compound; space group; theory; remark; result
Sn2Ge2S3Se5; No. 6; PBEsol+D3; -; reciprocal of the direction-averaged inverse hole effective mass 0.431 m0
Nb3TeCl7; No. 164; DFT-LDA; -; reciprocal of the direction-averaged inverse hole effective mass 2.039 m0
AgAl2In3Se8; P-4; r2SCAN meta-GGA; -; "reciprocal of the direction-averaged inverse hole effective mass 0.952 m0; isotropic shear modulus μ (Hill approximation) 16.66 GPa; aggregate Young's modulus Y (VRH) 42.83 GPa; mixing enthalpy with respect to P-42m AgIn5Se8 and P-42m AgAl5Se8 -3.836 meV atom⁻¹; Hill-averaged Poisson ratio 0.286; polycrystalline P-wave velocity 3.351 km/s"
CdZn4Se4Te; No. 160; r2SCAN meta-GGA; doubtful: the gap is so narrow that the bands may be inverted; reciprocal of the direction-averaged inverse hole effective mass 0.274 m0
SrMn2F6; No. 162; r2SCAN meta-GGA; doubtful; reciprocal of the direction-averaged inverse hole effective mass 5.802 m0
B8P2As2BiSb3; Pm; mBEEF; -; reciprocal of the direction-averaged inverse hole effective mass 0.247 m0
Hf2S3Se; Pm; r2SCAN+rVV10; -; reciprocal of the direction-averaged inverse hole effective mass 0.345 m0
RhTeBr; No. 156; r2SCAN+D3(BJ); doubtful; reciprocal of the direction-averaged inverse hole effective mass 1.464 m0